First-principles data

PBEsol on rescaled r2SCAN geometries predicts that C trapped at a vacancy of Ru in Al<sub>3</sub>Ru<sub>2</sub> in I4/mmm (C with 4 Ru and 1 Al neighbors, one Al leaving its site to form the antisite Al_Ru) (remark: not checked against measurements) has a binding energy of interstitial carbon to the vacancy excluding ZPE (positive for attraction) of 0.49 eV and a C–vacancy binding energy (relative to interstitial C, positive for attraction, with r2SCAN ZPE correction) of 0.50 eV.